Simulation summary

We ran r2SCAN+rVV10 on the etch step ClF3(g) → Cl (on 2 O) + 3 F (each on 1 Ti) (ClF3 breaking its Cl-F bond) on pristine tetragonal SrTiO₃(001) with TiO₂ termination (1.21 nm² supercell) and found that its fluorine-chlorine distance in the transition-state geometry, for the bond that breaks is 2.61 Å and its lower bound for the TS imaginary mode (magnitude) is 35 cm^-1.